DFT results

| Crystal | Case | Functional | Bond length of the Cu–Cu neighbors most stretched under load at 0% applied strain [Å] | max. cavity radius r_max (to nearest nucleus, ε = 0%) [Å] |
|---|---|---|---|---|
| substitutionally Ag-doped Σ5 (210)[001] symmetric tilt GB in fcc Cu | boundary decorated with one Ag atom per 0.14 nm², elongated along its normal at 0 K with the cross-section held fixed, bicrystal cell of 30 sites, smallest width 3.6 Å, interboundary distance 12 Å, strain computed from the undecorated bicrystal's length | DFT (r2SCAN) | 2.37 | 2.1 |